N5Nb4 (I4/m, #87) ([100] axis strained by +1.5%, remaining dimensions unchanged) was studied in MACE-MPA-0 (machine-learned potential), where its ΔE vs. the undeformed cell equals 2.553 meV/atom and its uniaxial tensile stress (negative in compression) equals 4.644 GPa.
Within SevenNet-l3i5 (machine-learned potential), HO2PbV (P4/mmm, #123) (remark: not the ground state; doubtful: it relaxed to a cell whose proportions differ from the given one's by over 8%) is found to have a V/N of 12.5 Å³ per atom.
Within WC, LiCaZn4Ga2Al2 (C222) is found to have a density of electronic states g(E) within roughly 0.4 eV on either side of the Fermi level of 0.365 states/eV per atom.
Pb5Se4Te (R3m) was studied in r2SCAN+SOC, where its ΔH_f equals -0.43 eV/atom.